ScGaN2 (Pmc21)
functional: hybrid DFT (HSE06)
computed direct band gap: 3.72 eV

BaCu2SnTe4 (Ama2)
functional: r2SCAN+rVV10
formation energy from the elements: -0.63 eV/atom

OsCs2O4 (I-42d)
functional: r2SCAN, of the electrons alone, at long wavelengths
refractive index n: 1.600
optical birefringence: 0.117

KBS2O8 (P4/ncc)
functional: DFT (r2SCAN)
formation energy from the elements: -1.81 eV/atom

Zn2CaAs2 (P-3m1)
functional: G0W0 with spin-orbit coupling
computed bandgap: 1.34 eV

fluorite-type niobium dihydride
functional: DFT (r2SCAN)
formation energy from the elements: -0.27 eV/atom

AuCsH4 (I4/mcm)
functional: r2SCAN+rVV10
magnetic moment: 0.00 Bohr magnetons per atom

alarsite (aluminium arsenate), gap: G0W0
functional: the Bethe-Salpeter equation (on r2SCAN's bands)
BSE binding energy of the lowest singlet exciton: 1.379 eV
first bright exciton energy above S1: 473 meV
energy difference ΔE between the first non-dark singlet state and the lowest singlet state: 32 meV
first bright exciton's total oscillator strength: 0.46 per nm³
polarization-maximized oscillator strength of the lowest bright excitonic transition: 1.4 per nm³
singlet–triplet energy gap ΔEST: 434.2 meV

PbSCNCl (P-1)
functional: DFT (r2SCAN)
formation energy from the elements: -0.38 eV/atom

CdCN2 (cadmium carbodiimide) (R-3m)
functional: r2SCAN+D4
magnetic moment: 0.00 Bohr magnetons per atom

KNbWO6 (P1)
functional: DFT (r2SCAN)
ε∞: 4.29
wavenumber of the softest optical phonon: 39 cm^-1
ω_max(Γ) with LO–TO splitting: 975 cm^-1
highest principal index of refraction: 2.11
maximum principal value of the niobium Born effective charge tensor: 11.26 e

Pt3La4Si (Pmn21)
functional: DFT (r2SCAN)
root mean square Fermi velocity: 2.10 10⁵ m/s